Relaxed structures from a DFT study of a C vacancy near the interface of SiO2 on 4H-SiC(1-100)

They can include metastable forms and reference structures, such as a clean host or a free molecule. Learned potentials proposed many of the starting structures, and made any amorphous part.

A periodic cell (C159H8O138Si224, charge +1, net moment 1 μB), relaxed in HSE06:
529
Lattice="12.3112 10.0772 0 -12.3112 10.0772 0 -0.1149 0.7693 25.09" pbc="T T T"
Si -4.684 5.155 0.196
Si 4.524 5.267 0.172
C -4.543 7.06 0.21
C 7.766 7.059 0.208
C -7.702 7.179 0.167
C 4.61 7.181 0.162
H -9.274 10.017 0.185
H 3.045 10.021 0.188
Si -4.686 15.229 0.182
Si 4.531 15.344 0.185
Si 1.479 5.285 0.325
C 1.496 7.175 0.252
Si 1.485 15.362 0.329
C 1.49 17.251 0.258
Si -1.562 5.131 0.368
C -1.565 7.023 0.379
Si -1.551 15.21 0.355
C -1.567 17.101 0.389
Si 6.168 7.759 1.048
C -6.239 14.636 1.041
Si 3.028 2.777 1.126
C -3.16 4.526 1.147
Si -9.251 7.752 1.141
Si -6.143 7.757 1.062
Si 3.062 7.754 1.138
Si -6.215 12.749 1.134
Si 3.031 12.856 1.131
C -3.153 14.602 1.119
C 6.08 14.641 1.067
Si -0.013 2.641 1.173
C -0.008 4.527 1.189
C 3.037 4.671 1.192
Si -3.092 7.743 1.209
Si 9.211 7.744 1.214
Si -0.027 7.75 1.193
C -9.266 9.621 1.209
C -6.142 9.64 1.168
C -3.112 9.639 1.19
C -0.07 9.63 1.207
C 3.05 9.622 1.212
C 6.172 9.638 1.185
C 9.194 9.635 1.212
Si -0.011 12.716 1.169
Si -3.121 12.755 1.224
Si 6.102 12.756 1.16
C -0.006 14.604 1.188
C 3.039 14.747 1.198
Si -0.029 17.829 1.2
C -0.075 19.707 1.215
Si -3.125 2.682 1.251
C 1.533 2.08 2.04
Si -7.715 10.27 2.027
Si 4.595 10.274 2.034
C -7.758 12.17 2.006
C 1.534 12.157 2.04
C 4.553 12.17 2.017
C -1.564 2.071 2.089
Si -4.642 10.247 2.089
Si 7.667 10.234 2.118
Si -10.808 10.265 2.053
Si -1.584 10.253 2.103
Si 1.504 10.265 2.05
Si 10.728 10.256 2.114
C -4.675 12.139 2.055
C -1.565 12.149 2.078
C 7.637 12.136 2.098
Si 6.098 5.184 2.849
Si -6.198 5.211 2.883
Si -3.128 5.205 2.926
C -6.16 7.109 2.863
C 3.063 7.133 2.931
C 6.137 7.085 2.852
Si -3.12 15.255 2.897
C 3.052 17.21 2.931
Si -0.026 5.195 2.957
Si 3.046 5.244 2.951
C -3.098 7.101 2.96
C -0.019 7.096 2.954
Si -0.025 15.271 2.955
Si 3.048 15.323 2.958
C -3.105 17.153 2.976
C -0.034 17.173 2.963
C -4.669 14.624 3.744
Si -1.567 2.7 3.845
Si 1.516 2.704 3.82
C -4.665 4.589 3.811
C -1.581 4.586 3.825
C 1.516 4.593 3.848
C 4.588 4.592 3.804
Si -7.707 7.747 3.788
Si -4.644 7.729 3.817
Si -1.558 7.728 3.842
Si 1.52 7.746 3.829
Si 7.646 7.663 3.786
Si 4.609 7.752 3.784
C -10.811 9.632 3.832
C -7.715 9.636 3.809
C -4.639 9.618 3.85
C 1.506 9.633 3.829
C 4.602 9.636 3.815
Si -4.659 12.744 3.81
Si -7.741 12.776 3.795
Si -1.565 12.772 3.835
Si 1.516 12.781 3.819
Si 4.573 12.784 3.805
Si 7.655 12.781 3.844
C -1.584 14.662 3.819
C 1.512 14.671 3.849
C 4.588 14.673 3.814
Si 1.511 17.822 3.833
C -1.57 9.617 3.859
C 7.668 9.558 3.902
C 10.735 9.616 3.87
Si -1.569 17.81 3.851
Si -0.027 0.186 4.731
C -0.027 2.081 4.717
Si -9.261 10.259 4.702
Si -6.186 10.256 4.707
Si -3.104 10.252 4.734
Si -0.027 10.26 4.724
Si 3.05 10.263 4.703
Si 6.122 10.264 4.719
C 9.2 12.15 4.727
C -9.265 12.155 4.7
C -6.198 12.151 4.685
C -3.111 12.153 4.712
C -0.027 12.158 4.711
C 3.047 12.156 4.704
C 6.116 12.152 4.7
Si 9.211 10.257 4.751
Si -4.669 15.248 5.492
Si -4.65 5.228 5.591
Si -1.569 5.228 5.6
Si 1.513 5.229 5.617
Si 4.597 5.23 5.574
C -7.718 7.125 5.576
C -4.641 7.118 5.594
C -1.555 7.117 5.614
C 1.537 7.124 5.612
C 4.669 7.131 5.574
Si -1.586 15.312 5.591
Si 1.5 15.306 5.619
Si 4.587 15.306 5.587
C -1.626 17.205 5.625
C 1.492 17.201 5.616
Si -6.18 12.777 6.448
C -6.181 14.688 6.447
Si -3.098 2.713 6.499
Si -0.028 2.716 6.486
C -3.103 4.6 6.484
C -0.036 4.604 6.498
C 3.063 4.605 6.489
Si -6.178 7.746 6.474
Si -3.099 7.745 6.492
Si -0.019 7.747 6.505
Si 3.083 7.752 6.49
Si 6.167 7.804 6.528
C -9.264 9.634 6.48
C -6.178 9.634 6.479
C -3.096 9.634 6.502
C -0.026 9.635 6.498
C 3.056 9.636 6.481
C 6.145 9.66 6.494
C 9.223 9.681 6.53
Si -9.264 12.787 6.467
Si -3.113 12.787 6.479
Si -0.039 12.79 6.479
Si 3.04 12.788 6.472
Si 6.124 12.789 6.465
C -3.13 14.71 6.461
C -0.055 14.684 6.494
C 3.048 14.678 6.496
C 6.12 14.674 6.467
Si -0.048 17.831 6.517
Si 3.052 17.822 6.486
C -0.032 19.715 6.505
Si 9.212 7.83 6.585
C -7.717 12.163 7.319
C -4.648 12.164 7.346
C 4.587 12.164 7.328
C -1.552 2.106 7.403
C 1.503 2.087 7.355
Si -10.799 10.269 7.378
Si -7.719 10.263 7.351
Si -4.638 10.265 7.367
Si -1.56 10.273 7.392
Si 1.507 10.268 7.375
Si 4.583 10.275 7.365
Si 7.677 10.297 7.394
Si 10.771 10.293 7.416
C -1.569 12.18 7.386
C 1.493 12.163 7.353
C 7.665 12.177 7.362
C -6.167 7.122 8.242
C 6.172 7.117 8.248
Si -6.179 15.302 8.227
Si 6.123 15.309 8.235
Si -3.099 5.236 8.264
Si -0.046 5.233 8.282
Si 3.06 5.228 8.277
C -3.097 7.127 8.266
C -0.031 7.125 8.287
C 3.075 7.123 8.267
Si -3.11 15.314 8.259
Si -0.054 15.309 8.28
Si 3.052 15.306 8.282
C -3.103 17.205 8.3
C -0.044 17.203 8.293
C 3.059 17.2 8.27
Si 1.491 2.705 9.124
C -4.653 4.606 9.096
C 1.495 4.596 9.143
Si -7.689 7.738 9.14
Si 4.624 7.743 9.143
Si -4.634 7.754 9.148
C -7.713 9.622 9.116
C -4.628 9.64 9.137
C 4.602 9.623 9.121
Si -7.714 12.787 9.073
Si -4.646 12.788 9.117
Si 1.485 12.781 9.123
Si 4.593 12.792 9.081
Si 7.665 12.801 9.129
C -4.653 14.678 9.089
C 1.485 14.672 9.144
Si -1.554 2.727 9.192
C -1.58 4.616 9.212
C 4.617 4.601 9.154
Si -1.577 7.755 9.181
Si 1.518 7.75 9.151
Si 7.681 7.764 9.181
C -10.808 9.637 9.155
C -1.551 9.646 9.169
C 1.505 9.636 9.151
C 7.685 9.646 9.152
C 10.761 9.649 9.184
Si -1.561 12.797 9.179
C -1.591 14.69 9.2
C 4.607 14.679 9.164
Si -1.568 17.84 9.203
Si 1.515 17.828 9.155
C -9.254 12.13 9.903
C 3.052 12.13 9.905
C -6.199 12.153 9.948
Si -9.247 10.233 10.005
Si 3.061 10.235 10.008
Si -6.18 10.269 9.986
Si -3.092 10.28 10.04
Si 6.13 10.277 9.999
C -3.115 12.163 10.011
C 6.11 12.157 9.955
C 9.199 12.169 10.02
C -0.009 2.107 10.106
Si -0.022 10.277 10.081
Si 9.222 10.289 10.056
C -0.016 12.182 10.098
Si -0.015 20.358 10.092
Si -4.662 5.245 10.842
Si -4.662 15.317 10.841
Si 1.485 5.242 10.912
C -7.644 7.121 10.923
C -4.629 7.143 10.929
C 1.523 7.132 10.925
C 4.675 7.12 10.921
C 7.682 7.141 10.946
Si 1.48 15.318 10.913
C 1.517 17.21 10.929
Si 4.653 5.225 10.971
Si -1.592 5.267 11.019
C -1.598 7.16 10.987
Si -1.596 15.34 11.015
Si 4.648 15.305 10.976
C -1.6 17.235 10.999
Si -9.271 12.782 11.601
Si 3.035 12.784 11.603
C 3.039 4.594 11.728
C -6.17 9.686 11.749
Si -6.242 12.758 11.701
Si 6.068 12.763 11.708
C 3.032 14.671 11.731
C -3.191 4.575 11.781
Si 3.114 7.703 11.765
Si -6.134 7.813 11.824
Si -0.028 7.769 11.803
Si 6.177 7.815 11.836
C -9.234 9.575 11.785
C 3.078 9.575 11.785
C -3.087 9.705 11.827
C 6.14 9.688 11.759
C 9.224 9.706 11.839
Si -3.101 12.768 11.784
Si 9.212 12.774 11.793
C -6.102 14.631 11.843
C -3.191 14.647 11.774
C 6.208 14.635 11.847
Si -0.027 17.846 11.813
Si 3.112 17.78 11.768
Si -0.008 2.761 11.922
C -0.042 4.657 11.921
Si -3.136 7.829 11.867
C -0.016 9.633 11.876
Si -0.013 12.834 11.916
C -0.048 14.731 11.919
Si -3.135 17.907 11.882
C -0.014 19.71 11.885
C 1.619 2.059 12.646
Si -7.715 10.287 12.64
Si 4.592 10.29 12.646
C 1.615 12.134 12.643
C -7.793 12.176 12.577
C -4.706 12.206 12.622
C 4.514 12.178 12.58
C 7.605 12.209 12.63
C -1.572 2.097 12.71
Si -10.735 10.23 12.688
Si 1.572 10.228 12.684
Si -4.661 10.34 12.659
Si 7.65 10.344 12.67
C -1.575 12.171 12.703
Si -1.548 10.299 12.785
Si 10.767 10.303 12.794
O -3.619 4.953 13.132
O -3.617 15.028 13.124
O 3.293 6.928 13.212
O 3.28 17.006 13.217
O -0.073 7.107 13.301
O -0.078 17.181 13.308
Si 2.993 5.34 13.434
O -5.924 7.514 13.449
Si 2.985 15.418 13.437
O 6.384 7.516 13.46
O -3.341 7.577 13.495
Si -5.156 14.529 13.509
Si 7.152 14.534 13.511
O -3.343 17.654 13.508
Si 0.084 5.514 13.611
Si 0.077 15.586 13.612
H -1.637 2.488 13.734
H -1.643 12.561 13.727
O 2.127 2.537 13.923
O 2.119 12.612 13.922
O -4.994 12.918 13.859
O 7.312 12.923 13.865
H -7.674 9.835 14.045
H 4.63 9.837 14.049
Si -8.544 12.863 14.113
Si 3.759 12.864 14.115
O 1.569 5.258 14.175
O -10.571 9.723 14.216
O -4.701 9.736 14.172
O 1.736 9.721 14.211
O 7.608 9.737 14.182
O 1.56 15.329 14.177
O 4.005 4.409 14.305
Si -4.654 8.11 14.325
Si 7.655 8.112 14.336
O 3.996 14.487 14.309
O -1.488 9.838 14.356
O 10.824 9.839 14.363
O -5.687 5.129 14.842
O -0.914 5.094 14.805
O -5.676 15.202 14.842
O -0.921 15.165 14.805
O -8.112 12.169 15.476
O 4.191 12.171 15.478
O 2.795 7.747 15.739
Si 1.766 9.007 15.659
O 2.798 17.825 15.743
Si 1.77 19.085 15.663
O -4.655 7.836 15.916
O 7.656 7.837 15.925
O 0.239 8.537 15.948
Si -1.123 9.422 15.886
Si -1.12 19.499 15.892
O 0.243 18.615 15.952
Si -0.963 4.686 16.371
O 5.077 6.415 16.448
Si -0.968 14.762 16.372
Si -6.201 15.245 16.368
Si 6.11 15.244 16.371
O -1.28 3.102 16.452
O -7.232 6.415 16.463
O -1.287 13.179 16.458
O -2.353 8.688 16.597
O -2.35 18.762 16.602
O -10.016 10.103 16.747
O 2.292 10.103 16.742
Si -8.32 7.532 16.834
Si 3.991 7.532 16.826
O -0.794 10.704 16.789
O 11.518 10.703 16.795
Si -8.104 12.919 16.912
Si 4.204 12.921 16.914
O -6.819 13.869 16.946
O 5.491 13.868 16.948
O 2.962 3.853 17.099
O 0.463 4.93 17.134
O -2.17 5.451 17.101
O -7.679 9.027 17.09
O 4.631 9.028 17.082
O 2.961 13.934 17.104
O 0.458 15.007 17.136
O -2.176 15.53 17.096
O -4.871 5.266 17.228
Si -3.802 8.359 17.232
Si 8.512 8.36 17.239
O -4.879 15.354 17.236
Si -0.609 2.04 17.471
Si -0.609 12.116 17.47
O 0.938 2.428 17.717
Si -8.709 10.153 17.715
Si 3.6 10.153 17.709
O 0.938 12.505 17.712
Si 1.54 3.926 17.839
Si 1.537 14.004 17.841
O -8.114 11.648 17.919
O 4.193 11.648 17.918
Si -3.511 5.534 18.002
O -4.53 9.639 17.966
O 7.785 9.642 17.967
Si -3.513 15.612 18.002
O 3.264 7.114 18.216
O 3.256 17.194 18.22
O -3.639 7.142 18.324
O -3.635 17.22 18.331
O -1.276 2.142 18.929
O -1.27 12.215 18.931
O -3.444 4.372 19.148
O -3.442 14.444 19.142
O -9.109 9.606 19.187
O 3.2 9.604 19.181
O 1.812 4.334 19.375
O 1.807 14.408 19.378
Si -4.303 10.206 19.503
Si 8.01 10.211 19.503
Si -8.977 8.029 19.558
Si 3.335 8.028 19.552
O -2.735 9.792 19.645
O 9.577 9.793 19.648
O -4.433 11.866 19.782
O 7.88 11.869 19.783
O -7.504 7.775 20.159
O 4.807 7.779 20.16
Si -3.765 13.331 20.307
Si 8.546 13.334 20.312
O -0.618 8.177 20.366
O -0.617 18.254 20.369
Si -1.039 2.174 20.529
O 2.079 7.635 20.46
O -5.312 9.318 20.471
O 7 9.324 20.469
Si -1.038 12.249 20.532
O 2.079 17.716 20.469
Si -1.647 9.385 20.761
Si -1.644 19.464 20.762
Si 1.203 4.347 20.869
Si 1.204 14.422 20.875
O 0.187 3.099 21.011
O 0.187 13.175 21.019
O -2.416 2.806 21.088
O 0.402 5.751 21.054
Si 0.615 7.358 21.07
Si -6.21 8.071 21.072
Si 6.103 8.078 21.068
O -0.792 10.735 21.06
O 11.52 10.738 21.059
O -2.416 12.883 21.086
O 0.404 15.828 21.059
Si 0.614 17.435 21.076
O 6.931 6.69 21.248
O -5.382 6.683 21.254
O -4.536 14.267 21.427
O 7.772 14.262 21.436
O 2.424 4.145 21.949
O -2.631 8.971 21.967
O 9.684 8.977 21.972
O 2.428 14.222 21.954
Si -4.52 5.647 22.168
Si -4.518 15.728 22.158
O -3.08 6.421 22.365
O -3.08 16.504 22.366
O -6.827 8.343 22.536
O 5.491 8.357 22.534
O 0.635 7.893 22.583
O 0.624 17.97 22.59
Si -2.937 7.882 23.082
O -9.379 8.964 23.144
O 2.938 8.971 23.139
Si -2.938 17.965 23.084
Si 2.731 4.503 23.494
Si 2.74 14.58 23.5
Si -7.839 8.921 23.625
Si 4.476 8.93 23.622
O -5.001 5.462 23.722
Si 1.408 8.787 23.657
O -11.55 10.294 23.711
O 0.77 10.296 23.705
O -5.006 15.543 23.71
Si 1.403 18.862 23.663
O 4.08 5.415 23.757
O -7.347 10.483 23.755
O 4.968 10.49 23.771
O 4.091 15.486 23.769
O 1.449 5.412 23.921
O -4.306 8.23 23.931
O 8.002 8.234 23.932
O -1.813 10.932 23.911
O 10.489 10.934 23.928
O -4.663 10.963 23.877
O 7.649 10.96 23.892
O 1.459 15.492 23.924
H -1.628 5.481 24.049
H -1.603 15.576 24.032
O -1.662 8.099 24.066
O -1.674 18.191 24.08
Si -0.331 1.028 24.588
O 2.854 3.26 24.573
Si -0.326 11.105 24.579
Si -6.138 11.179 24.563
Si 6.177 11.185 24.58
Si -3.238 11.267 24.612
Si 9.068 11.271 24.631
O 2.859 13.336 24.578
O -6.355 12.787 24.749
O -0.097 2.644 24.788
O -0.091 12.722 24.783
O 5.968 12.79 24.775
O -3.224 12.888 24.817
O 9.074 12.888 24.844
